With optB88-vdW, we obtain for Y4FeRuNi2 (space group I4/mmm) (remark: doubtful: it includes the strain energy of another functional's geometry) an Y<sub>2</sub>RuNi–Y<sub>2</sub>FeNi mixing energy (P4/mmm endmembers as reference) of -13.47 meV atom⁻¹.